Simulation summary

Calculations on Hf<sub>0.5</sub>Zr<sub>0.5</sub>O<sub>2</sub>:La (12.5 cat%) in the monoclinic P21/c phase with compensating V_O on 3.12% of sites (fully relaxed Hf<sub>14</sub>Zr<sub>14</sub>La<sub>4</sub>O<sub>62</sub> supercell, one special quasi-random structure) with r2SCAN+rVV10 yield a Bader charge of La (average) of 2.15 e, a Bader charge of Hf (average) of 2.71 e, a Bader charge of Zr (average) of 2.67 e and a Bader charge of O (average) of -1.35 e.
Calculations on monoclinic (P21/c) ZrO2 with La on 12.5% of the cation sites and compensating vacancies on 3.12% of the O sites, with the dopants filling adjacent cation planes in turn, normal to the polar phase's a axis (Zr<sub>28</sub>La<sub>4</sub>O<sub>62</sub> supercell, zero stress) with r2SCAN+rVV10 yield a Bader charge of La (average) of 2.14 e, a Bader charge of Zr (average) of 2.67 e and a Bader charge of O (average) of -1.34 e.
With r2SCAN+rVV10, we obtain for the polar Pca2₁ phase of HfO<sub>2</sub> with 6.25 cat.% La and compensating vacancies on 1.56% of O sites (film orientation (001), -1% biaxial strain, Hf<sub>30</sub>La<sub>2</sub>O<sub>63</sub> simulation cell, one quasi-random structure) a Bader charge of La (average) of 2.13 e, a Bader charge of Hf (average) of 2.72 e and a Bader charge of O (average) of -1.36 e.